RhPtCu4 (110) in P4/mmm, 7.7 Å film by DFT-PBEsol -> work function 5.1 eV
Li4SeO5 (001) in C2/c, 3.9 Å film by DFT (r2SCAN) -> electron affinity 2.1 eV
CeNi2As2 (100) in P4/nmm, 6.3 Å film by optPBE-vdW -> work function 4.2 eV
MnPdNiAu in I-4m2, silver atom occupying a nickel lattice site, 1 in 8 by DFT (r2SCAN) (remark: doubtful) -> density of states within about 0.4 eV of the Fermi level 0.627 states/eV per atom, spin polarisation near the Fermi level -7.82 %, largest spin moment on one atom 4.211 μB
manganese distannide in I4/mcm, yttrium atom occupying a tin lattice site, 1 in 16 by hybrid DFT (HSE06) (remark: doubtful) -> substitution energy -1.6 eV
Cd3ZnS4 in Amm2, neutral S vacancy (next to 2 Cd and 2 Zn), 32-atom cell, from the pure elements by hybrid DFT (HSE06) -> defect formation energy 3.2 eV
Ta2Mo2CN in P-3m1 by DFT-PBEsol -> energy of formation -0.5 eV per atom
chalcopyrite magnesium silicon phosphide in I-42d, antimony atom occupying a magnesium lattice site, 1 in 16 by DFT-PBEsol (remark: doubtful: the moment doesn't fit the electron count, so bands are partly filled on this k-mesh) -> net spin moment of the cell 0.750 μB, largest spin moment on one atom 0.143 μB
PtPdF5 in C2/c, iridium atom occupying a platinum lattice site, 1 in 4 by DFT (r2SCAN) -> spin polarisation near the Fermi level -12.90 %, largest spin moment on one atom 1.096 μB
Ti4TaNb3Ru8 in R-3m, W substituting for Ti (site 1 of 2), 25% W by PBEsol+DMFT -> largest lasting moment of a d shell in the paramagnet 0.084 μB, largest instantaneous moment of a d shell 1.720 μB
VInF3 in Pm-3m, molybdenum atom occupying a vanadium lattice site, 1 in 6 by hybrid DFT (HSE06) (remark: doubtful) -> theoretical widest gap near the Fermi level 2.197 eV, net spin moment of the cell 0.250 μB, largest spin moment on one atom 2.459 μB
Zr2TiSn2Se10 in C2/m, neutral Se vacancy (next to 1 Ti and 2 Zr), 30-atom cell by r2SCAN+rVV10 -> theoretical widest gap near the Fermi level 0.664 eV, theoretical gap between filled and empty levels 0.000 eV
In2Al4N5As in P3m1, neutral aluminum interstitial, 48-atom cell by DFT (r2SCAN) -> theoretical gap between filled and empty levels 0.000 eV
CaZn11 in I4_1/amd, mercury atom occupying a zinc lattice site (site 3 of 3), 1 in 22 by DFT (r2SCAN) -> density of states within about 0.4 eV of the Fermi level 0.187 states/eV per atom
VPd14Ga in P4/mmm, neutral antisite vanadium on the palladium sublattice (site 5 of 5), 32-atom cell, from the pure elements by PET-OMAD-S (machine-learned potential) -> defect formation energy -0.9 eV
Ba2Au3Ge in Pmm2 by vdW-DF3-opt2 -> density of states within about 0.4 eV of the Fermi level 0.553 states/eV per atom
AgZn2AlTe4 in I-42m, indium atom occupying an aluminum lattice site, 1 in 4 by evGW0@r2SCAN -> theoretical widest gap near the Fermi level 1.962 eV, theoretical gap between filled and empty levels 1.962 eV
Sr2MgAu, thin (110)-oriented layer, about 8 Å thick (on the ordered crystal's own axes), with Ag for the outermost Au by v2-sregTM -> work function 2.7 eV
Nb2CN in P-6m2, O substituting for N (site 2 of 2), 1 in 12 by DFT (r2SCAN) -> substitution energy -1.7 eV
Au8Al (101) in I4/mmm, 3.6 Å film by DFT-PBEsol -> work function 5.2 eV
Sc5PtNi4 (101) in P4/mmm, 9.3 Å film by DFT-PBEsol -> work function 3.8 eV
LiLa2CuO2S2 in P-4m2 by DSH -> theoretical widest gap near the Fermi level 3.965 eV, theoretical gap between filled and empty levels 3.965 eV
Sc2MoGa5 in I4mm, yttrium atom occupying a scandium lattice site, 1 in 8 by DFT (r2SCAN) -> lattice constant a 6.211 Å, lattice constant c 6.988 Å, mean distance from the doped site to its 14 nearest neighbours 3.056 Å, change in volume per atom 1.449 %
Y8Ge5Te in I-4, bismuth atom occupying a germanium lattice site (site 1 of 2), 1 in 10 by DFT-PBEsol -> substitution energy 0.4 eV
Cu2Sn3 in P6_3/mmc by DFT (r2SCAN) -> density of states within about 0.4 eV of the Fermi level 0.380 states/eV per atom
K2CaHfSe4 in P2/m, Rb substituting for K (site 2 of 2), 1 in 8 by DFT-PBEsol -> substitution energy 0.2 eV
Sr5Sn2 in C2/c by PET-OMat-S (machine-learned potential) -> volume 43 Å³ per atom
MgHg2S3 (010) in Imm2, 18.4 Å film by hybrid DFT (HSE06) -> mean distance to the nearest neighbour 2.474 Å, distance between the film's outermost nuclei 16.61 Å, shortest distance between two atoms 2.440 Å
Zr2FePtSb2 in I-42d, neutral platinum vacancy, 24-atom cell by PBEsol+DMFT -> largest lasting moment of a d shell in the paramagnet 0.068 μB, largest instantaneous moment of a d shell 1.680 μB
Ti2NbZn3 (110) in P4/mmm, 4.0 Å film by r2SCAN+D3(BJ) -> density of states within about 0.2 eV of the Fermi level 1.611 states/eV per atom
BeCdO2 in I-42d, nitrogen atom occupying an oxygen lattice site, 3.12% N by hybrid DFT (HSE06) -> theoretical widest gap near the Fermi level 2.071 eV, theoretical gap between filled and empty levels 2.071 eV, net spin moment of the cell 1 μB, largest spin moment on one atom 0.553 μB
InAl4P2As3 in Cm, (010) surface, 4.0 Å film by DFT (LDA) (remark: doubtful: it includes the strain energy of another functional's geometry) -> surface energy 0.8 J/m²